DFT results

Within r2SCAN+rVV10, monoclinic C₄H₁₀ONBr (space group P2₁/c) is found to have a compression modulus of 16 GPa. AgAuSe (space group C2/m) was studied in r²SCAN, where its compression modulus equals 32 GPa. hexagonal Sc₂AsS (space group P6₃/mmc) was studied in r²SCAN, where its compression modulus equals 96 GPa. Within r²SCAN, monoclinic Ag₃GeP₇ (space group P2₁/m) is found to have a compression modulus of 76 GPa. MAX-phase Ti₂GaC was studied in r²SCAN, where its compression modulus equals 151 GPa. tetragonal Cu₂AlBSe₄ (space group I-4) was studied in r2SCAN+rVV10, where its compression modulus equals 86 GPa. Within r²SCAN, orthorhombic TaCuSi (space group Pnma) is found to have a compression modulus of 207 GPa. orthorhombic Sc₃HfN₄ (space group Cmmm) was studied in r²SCAN, where its compression modulus equals 230 GPa.